Calculated properties

H–Kr pair (neutral atoms, isolated), lowest-lying state found, central collision (b = 0), energy in the centre-of-mass frame | scalar-relativistic r2SCAN (remark: not checked against measurements) | minimum approach distance at an energy of 1 eV: 1.701 Å | minimum approach distance at an energy of 3 eV: 1.348 Å | minimum approach distance at an energy of 10 eV: 0.991 Å | minimum approach distance at an energy of 30 eV: 0.735 Å | minimum approach distance at an energy of 100 eV: 0.493 Å | minimum approach distance at an energy of 300 eV: 0.3065 Å
Ne–As pair (neutral atoms, isolated), lowest-lying state found, central collision (b = 0), energy in the centre-of-mass frame | scalar-relativistic Hartree-Fock (remark: not checked against measurements) | minimum approach distance at an energy of 1000 eV: 0.4355 Å | minimum approach distance at an energy of 3000 eV: 0.2856 Å
Zn–W pair (neutral atoms, isolated), lowest-lying state found, central collision (b = 0), energy in the centre-of-mass frame | scalar-relativistic MP2 (remark: not checked against measurements) | minimum approach distance at an energy of 300 eV: 0.871 Å
Ir–Tl pair (neutral atoms, isolated), lowest-lying state found, central collision (b = 0), energy in the centre-of-mass frame | scalar-relativistic r2SCAN (remark: not checked against measurements; lacks spin-orbit coupling, which matters here) | minimum approach distance at an energy of 1 eV: 2.030 Å | minimum approach distance at an energy of 3 eV: 1.945 Å | minimum approach distance at an energy of 10 eV: 1.782 Å | minimum approach distance at an energy of 30 eV: 1.561 Å | minimum approach distance at an energy of 100 eV: 1.292 Å